Simulation summary

## α-cristobalite SiO2(101) at a single-silanol coverage of 4.9 groups/nm², etch step (*CH2)2(*O)SiF + HF(g) + NH3(g) → (*CH2)2SiF2 + *OH + NH3(g) (HF breaking the Si-O back bond, with NH3 as the proton's relay; CH2 in place of two of the site's O neighbours), 1.63 nm² surface cell
HSE06-D3(BJ)//r2SCAN+rVV10 with a CCSD(T) cluster correction results
remark: r2SCAN+rVV10 missed its lab check on barriers
activation energy E_a with respect to the adsorbed reactant state: 1.62 eV
E(TS) − E(separated reactants): 0.29 eV
activation energy of the reverse reaction starting from the adsorbed products: 0.63 eV